r2SCAN meta-GGA run on amorphous In₂O₃, In atom (bonded to 6 O at 2.03 to 2.59 Å), defect-free, melt-quenched sample 4 (remark: such values missed their lab check, which had only other elements; a learned potential made the glass) finished: quadrupole coupling C_Q of ¹¹⁵In = -268 MHz, field-gradient asymmetry η = 0.67
HSE06 on r2SCAN geometries run on amorphous InGaZnO4 (cooled at 270 K/ps), In atom (bonded to 5 O; 3.22 Å from the defect) at an O vacancy holding one H (charge -1; as H on metal; the missing O was bonded to 2 In and 1 Ga; nearest metals Zn at 1.5 Å, In at 1.9 Å, Zn at 2.1 Å, Zn at 2.6 Å and Ga at 3.0 Å) (remark: such values missed their lab check, which had only other elements; a learned potential made the glass; metals trap two of the electrons, and in HSE06 such forms are almost never as stable as charge +1; includes a lasting rearrangement of the glass) finished: quadrupole coupling C_Q of ¹¹⁵In = 183 MHz
r2SCAN meta-GGA run on amorphous In-Ga oxide (In:Ga = 3:1), In atom (bonded to 5 O; 3.56 Å from the defect) at an O vacancy (charge +2; the missing O was bonded to 3 In and 1 Ga; nearest metals In at 2.4 Å, In at 2.4 Å, In at 2.7 Å, Ga at 3.0 Å and Ga at 3.5 Å) (remark: such values missed their lab check, which had only other elements; a learned potential made the glass; includes a lasting rearrangement of the glass) finished: quadrupole coupling C_Q of ¹¹⁵In = -315 MHz, field-gradient asymmetry η = 0.70
HSE06 on r2SCAN geometries run on amorphous In-Ga-Zn oxide (In:Ga:Zn = 3:2:1), In atom (bonded to 5 O and 1 H; to 6 O without the defect; 2.27 Å from the defect) at an O vacancy holding one H (charge +1; as H on metal; the missing O was bonded to 3 In and 1 Ga; nearest metals Ga at 2.1 Å, In at 2.2 Å, In at 2.3 Å, In at 2.6 Å and Zn at 3.6 Å) (remark: such values missed their lab check, which had only other elements; a learned potential made the glass) finished: quadrupole coupling C_Q of ¹¹⁵In = 228 MHz